r²SCAN+rVV10 on rev-vdW-DF2 geometries predicts that an ordered monolayer of the thiol C8H18S (R-SH → RS* + H*, R = octyl, H* on a surface anion) on bare rutile SnO2(110) (remark: not checked against measurements; sensitive to the slab's thickness; a small difference, which magnifies errors; at one density or more, the slab's gap closes, so charge may pass between its sides) has a ΔE_rxn per additional molecule for a coverage change from 3.11 to 4.66 nm⁻² (exothermic if negative) of -0.7 eV. HISS predicts that an O vacancy with added 2 H near the interface of amorphous HfO2 on amorphous InGaZn4O7 (1.8 Å into the amorphous InGaZn4O7 from interface 1) (remark: one site in one model; one charge is only metastable; the glass itself may hold the carrier; the passivant doesn't stay bonded at the defect; its depth differs with its charge; the same calculation in HSE06 missed its lab check) has a thermodynamic transition level ε(+4/+2) relative to the valence band maximum of amorphous InGaZn4O7 of 3.47 eV. DFT-r2SCAN gives the N_O defect in amorphous InGaZnO4 (charge -1, as a nitride ion, with N bonded to Ga at 1.86 Å, Ga at 1.87 Å, In at 2.16 Å) (remark: a learned potential made the glass) a highest harmonic frequency from a partial Hessian of the defect atoms only of 722 1/cm and a QTAIM charge of that N atom of -1.57 e. r²SCAN ΔSCF gives S on O's site next to a vacancy of Si in α-quartz SiO2 (P3221) (charge 0, atom: O with 2 Si at 1.63 to 1.78 Å, 1.7 Å from the defect) (remark: such values missed their lab check) a binding-energy shift of the O 1s photoemission peak from its position in the defect-free material of -1.32 eV, an O 1s initial-state CLS vs. defect-free bulk of -0.81 eV and a final-state contribution to the O 1s core-level shift relative to the perfect crystal of -0.51 eV. PBE0-D3(BJ) predicts that gaseous Mo(CO)5(CNMe) (CNMe: methyl isocyanide) has a molecular dipole moment of 6.18 D, an E(HOMO) of -6.44 eV, a theoretical HOMO–LUMO gap of 5.15 eV, a zero-point correction of 233.9 kJ mol⁻¹, a standard entropy S° at 298 K of 532 J/(mol K) and a strongest IR band position (harmonic) of 2072 1/cm. r²SCAN on r²SCAN+rVV10 geometries predicts that a C atom (bonded to 3 H and Al, and to Hf of the surface; one of 2 alike) of intact adsorbed AlMe3 on hydroxylated (-111) surface of monoclinic HfO2 with 2.3 terminal and 2.3 bridging OH groups per nm² (coverage 0.76 per nm²) has an atoms-in-molecules (AIM) charge on C in the ground state of -0.76 e, an atoms-in-molecules (AIM) charge on C with the core vacancy present and its charge counted of -1.37 e, a number of electrons gained by the adsorbate on core-hole formation from Bader analysis, which overestimates the charge transfer of 0.19 and an initial-state C 1s CLS range over like atoms (max − min) of 0.28 eV. PBEsol + Boltzmann transport predicts that antifluorite Rh2P (remark: the same calculation in r2SCAN missed its lab check) has an electron mean free path at 295 K, ρλ/ρ_ph of 25.0 nm and a current-weighted mean electron scattering length λ_mfp at 295 K of 25.5 nm. B2GP-PLYP-D3(BJ)//ωB97X-D3(BJ) gives the gas-phase dissociative ionization e⁻ + WCl4(NH2) → WCl4 + NH2⁺ + 2 e⁻ (remark: not checked against measurements) a reaction threshold energy from thermochemistry at 0 K of 14.31 eV. harmonic transition-state theory on RPBE//rev-vdW-DF2 gives CHCHCCCH* → CHCHCCC* + H* on Ni/Si-terminated NiSi(111) a decadic logarithm of the forward rate coefficient in s⁻¹ at 200 °C of -6.6, a decadic logarithm of the forward rate coefficient in s⁻¹ at 300 °C of -3.0, a decadic logarithm of the forward rate coefficient in s⁻¹ at 400 °C of -0.5 and a log10 k_b (s⁻¹ per site, unit coverages) at 300 °C of 1.6. RPBE predicts that a vacancy–Ge defect pair (V_{Ir}–Ge_{Ir}) in fcc Ir (in the lowest form on its migration path) (remark: the same calculation in PBEsol missed its lab check) has a lowest principal value of the force dipole tensor (positive when it dilates the crystal) of -10.3 eV, a second-largest principal component of the elastic dipole tensor (positive if the defect expands the lattice) of -9.0 eV and a highest principal component of the elastic dipole tensor, P_max (positive for expansion of the host) of -8.7 eV. DFT-HSE06 predicts that oxygen vacancy in amorphous In–Ga–Zn–O (In:Ga:Zn = 2:1:2) (mean over 4 sites with 2 In + 1 Zn around the O site) (remark: a learned potential made the glass; not checked against measurements) has a lowest vacancy hopping barrier for a single hop in the +2 charge state of 0.53 eV. r²SCAN-D4//ωB97X-D3(BJ) predicts that the gas-phase dissociative electron attachment e⁻ + BH2Ph → BH2⁻ + Ph (remark: not checked against measurements; a ground state's spin is unsure) has a reaction threshold energy from thermochemistry at 0 K of 4.33 eV.